Calculations on In0.75Ga0.25As/In0.8125Ga0.1875As0.625P0.375 on In0.5Al0.5As(001) with HSE06 with spin–orbit coupling yield a CBM of In0.8125Ga0.1875As0.625P0.375 relative to In0.75Ga0.25As of 0.178 eV, a VBM of In0.75Ga0.25As relative to In0.8125Ga0.1875As0.625P0.375 of 0.171 eV, a theoretical bandgap of In0.75Ga0.25As of 0.450 eV and a theoretical bandgap of In0.8125Ga0.1875As0.625P0.375 of 0.799 eV.